First-principles data

## Cs2PdBi2 (space group Cmce), (100) surface
r2SCAN+rVV10 results
ionization energy: 2.35 eV

## CuReO4 (space group P2/c), (010) surface
r2SCAN+U+rVV10 results
ionization energy: 5.71 eV

## TaCa2O4 (space group Pbca), (010) surface plane
DFT-r2SCAN results
ionization energy: 3.51 eV

## In3AsSe3 (space group Cm), (010) surface plane
r2SCAN+rVV10 results
ionization energy: 5.48 eV

## Si2C2H (space group P-3m1), (0001) surface plane
r2SCAN+rVV10 results
ionization energy: 4.09 eV

## SrBa4As4 (space group Cmce), (001) surface plane
DFT-r2SCAN results
ionization energy: 2.37 eV

## scandium carbodiimide (Sc2(CN2)3) (space group R-3c), (01-12) surface plane
DFT-r2SCAN results
ionization energy: 6.62 eV

## Be2CdS3 (space group Cmc21), (100) surface plane
DFT-r2SCAN results
ionization energy: 7.05 eV